Simulation summary

compound & space group & case & theory & remark & isotropic hf interaction constant a of ⁶⁹Ga [MHz] & b(⁶⁹Ga) (axial hf term, A∥ = a + 2b) [MHz] \\
\hline
GaN & - & Al atom occupying a Ga lattice site adjacent to a Ga monovacancy, charge -2, spin 1/2, about C1 symmetry, nucleus: Ga with 4 N at 1.92 to 1.95 Å, 1.93 Å from the atom with the most spin & r²SCAN on HSE06 geometries & the isotropic part lacks core polarization; in a test radical the isotropic part was over 25% off the all-electron value & -98.2 & 3.04 \\
β-Ga2O3 & C2/m & vacancy of Ga, charge 0, spin 1/2, on the Ga site with 4 O at a mean 1.84 Å, about C1 symmetry, nucleus: Ga with 4 O at 1.80 to 1.99 Å, 2.76 Å from the atom with the most spin & r²SCAN on HSE06 geometries & this charge is never the stable one; the isotropic part lacks core polarization; in a test radical the isotropic part was over 25% off the all-electron value & -36.5 & 1.45 \\